DFT results

r²SCAN predicts that the carbon–germanium complex (C_i–Ge_Si) in Si (charge -1, Cs symmetry, local vibrational mode: the 2nd highest of 2) has a share of the mode's kinetic energy (on the defect's C) of 0.74, a share of the mode's kinetic energy (on a Si 1.76 Å from the defect's C) of 0.20, a share of the mode's kinetic energy (on a Si 1.80 Å from the defect's C) of 0.05 and an angle of the motion from a ⟨100⟩ direction (for the defect's C) of 23 degrees.
r²SCAN gives the hydrogen–vacancy complex (H_i–V_Si) in α-quartz O2Si (space group P3221) (charge +1, C1 symmetry, local vibrational mode: the 3rd highest of 3 found about its light atoms, in a phonon gap) (remark: further local modes may be missing; may depend on the cell's size and k-points) a share of the mode's kinetic energy (on an O 0.96 Å from the defect's H) of 0.43, a share of the mode's kinetic energy (on a nearby Si) of 0.39 and a share of the mode's kinetic energy (on the defect's H) of 0.10.
r²SCAN gives the hydrogen–carbon complex (H_i–C_O) in β-Ga2O3 (space group C2/m) (charge +3, at a 3-fold site of O, C1 but nearly Cs symmetry, local vibrational mode: the highest of 5, mainly a stretch of C-H) a share of the mode's kinetic energy (on the defect's H) of 0.93 and a share of the mode's kinetic energy (on the defect's C) of 0.07.
r²SCAN predicts that the titanium–carbon complex (Ti_Si–C_Si) in 4H-CSi (4H polytype, charge 0, C1 symmetry, local vibrational mode: the 4th highest of 5 found about its light atoms, mostly of atoms other than the defect's C, in a phonon gap) (remark: the defect has a further local mode, which wasn't calculated) has a share of the mode's kinetic energy (on a C 1.63 Å from the defect's C) of 0.35, a share of the mode's kinetic energy (on a C 1.66 Å from the defect's C) of 0.16, a share of the mode's kinetic energy (on a C 1.69 Å from the defect's C) of 0.12, a share of the mode's kinetic energy (on a nearby Ti) of 0.04, a share of the mode's kinetic energy (on a nearby C) of 0.04 and a share of the mode's kinetic energy (on a C 1.70 Å from the defect's C) of 0.04.
r²SCAN predicts that the hydrogen–nitrogen complex (H_i–N_O) in HfO2 (space group Pca21) (charge -2, at a 4-fold site of O, C1 symmetry, local vibrational mode: the 3rd highest of 3) has a share of the mode's kinetic energy (on the defect's H) of 0.90, a share of the mode's kinetic energy (on an O 2.20 Å from the defect's H) of 0.04 and a share of the mode's kinetic energy (on an O 2.28 Å from the defect's H) of 0.02.
r²SCAN gives a silicon interstitial in beta-N4Si3 (charge +3, Cs symmetry, local vibrational mode: the 2nd highest of 2 found about its light atoms, mostly of atoms other than the defect's Si, in a phonon gap) (remark: further local modes may be missing; may lie within the host's longitudinal optical band) a share of the mode's kinetic energy (on a nearby N) of 0.28, a share of the mode's kinetic energy (on an N 1.94 Å from the defect's Si, the higher in share of 2 such) of 0.18, a share of the mode's kinetic energy (on an N 1.94 Å from the defect's Si, the lower in share of 2 such) of 0.17 and a share of the mode's kinetic energy (on a Si 2.46 Å from the defect's Si) of 0.04.
r²SCAN gives N on O's site next to a vacancy of La in rhombohedral LaAlO3 (space group R-3c) (charge +2, C1 symmetry, local vibrational mode: the 3rd highest of 3 found about its light atoms) (remark: the structure may be metastable in r2SCAN; further local modes may be missing) a share of the mode's kinetic energy (on an O 1.29 Å from the defect's N) of 0.43, a share of the mode's kinetic energy (on an O 1.28 Å from the defect's N) of 0.43 and a share of the mode's kinetic energy (on the defect's N) of 0.12.
r²SCAN predicts that the hydrogen–phosphorus complex (H_i–P_N) in GaN (charge +1, Cs symmetry, local vibrational mode: the 2nd highest of 6 found about its light atoms, a bend or wag of H across its bond to N) (remark: the structure may be metastable in r2SCAN) has a share of the mode's kinetic energy (on the defect's H) of 0.94, a share of the mode's kinetic energy (on an N 1.02 Å from the defect's H) of 0.05 and an angle of the motion from the c axis (for the defect's H) of 71 degrees.